Computed values

Zr4PtGa3 in Pmm2, point defect Pd_Pt, 1 of 4 replaced by r2SCAN+SOC (remark: doubtful: it includes the strain energy of another functional's geometry) -> ΔE_sub 1.1 eV
AgAlS2 in P3m1, Bi substituting for Al, 1 in 9 by DFT-r2SCAN -> ΔE_sub 2.9 eV
In2AlSb3 in Cmc21, point defect Mg_Al, 1 of 4 replaced by DFT-PBEsol -> ΔE_sub -0.7 eV
L10 NiPt in P4/mmm, Ge substituting for Pt, 1 in 16 by DFT-r2SCAN -> ΔE_sub -0.3 eV
Cr3Se4 in P-1, point defect Ti_Cr (site 1 of 2), 1 of 12 replaced by PET-OMat-S (machine-learned potential) (remark: doubtful) -> ΔE_sub -1.4 eV
LaAgO in P4/nmm, point defect Mn_Ag, 1 of 8 replaced by DFT-r2SCAN -> ΔE_sub 1.0 eV
TiPtTe4 in P-3m1, point defect Bi_Te (next to 3 Ti), 1 of 16 replaced by r2SCAN+D3(BJ) -> ΔE_sub 1.1 eV
Ti3Sn in Pm-3m, Cr substituting for Sn, 1 in 8 by DFT-HSE06 (remark: doubtful: it includes the strain energy of another functional's geometry) -> ΔE_sub 2.9 eV
VSe in Cmcm, point defect Hf_V, 1 of 16 replaced by DFT-PBEsol -> ΔE_sub -0.6 eV
AgBC4N4 in P-43m, Y substituting for Ag, 1 in 4 by optB88-vdW (remark: doubtful: it includes the strain energy of another functional's geometry) -> ΔE_sub -2.0 eV
PbSn3Te4 in Cmmm, Sb substituting for Te (next to 2 Pb and 4 Sn), 1 in 16 by rev-vdW-DF2 -> ΔE_sub 1.0 eV
Rb5NaO2Te in P4/mmm, As substituting for Te, 1 in 4 by PET-OMat-S (machine-learned potential) -> ΔE_sub 2.6 eV
LaIrSn in P31m, point defect Zn_Sn, 1 of 9 replaced by DFT-r2SCAN -> ΔE_sub 1.0 eV
Cu2HgSiSe2Te2 in Fmm2, point defect Ga_Hg, 1 of 4 replaced by DFT-r2SCAN -> ΔE_sub 0.2 eV
NbWV2O8 in Cm, point defect F_O (site 4 of 8), 1 of 24 replaced by DFT-PBEsol -> ΔE_sub 0.6 eV
Ta2Pt9Al in P4/mmm, point defect Ti_Ta, 1 of 4 replaced by WC (remark: doubtful: it includes the strain energy of another functional's geometry) -> ΔE_sub -1.3 eV